First-principles data

Formula & Space group & Case & Functional & Remark & Oxygen-17 hyperfine interaction tensor eigenvalue closest to zero [MHz] & ¹⁷O principal hyperfine coupling constant (middle by magnitude) [MHz] & Oxygen-17 hyperfine interaction tensor eigenvalue farthest from zero [MHz] & Core-polarisation term of the isotropic ¹⁷O HFCC [MHz] \\
\hline
α-Al2O3 & R-3c & Na on Al's site, charge -1, spin 1/2, about C1 symmetry, nucleus: O with 4 Al at 1.87 to 2.04 Å, 2.18 Å from the atom with the most spin & HSE06 & - & -5.69 & -5.96 & -146 & 38.9 \\
monoclinic HfO$_{2}$ & - & nearest-neighbor In$_{\mathrm{Hf}}$–La$_{\mathrm{Hf}}$ pair, charge -1, spin 1/2, about C1 symmetry, nucleus: O with 1 Hf at 2.06 Å, 1 In at 2.08 Å, 1 O at 2.12 Å and 1 La at 2.35 Å, 2.12 Å from the atom with the most spin & HSE06 & this charge is never the stable one & 15.6 & 16.3 & -214 & 66.1 \\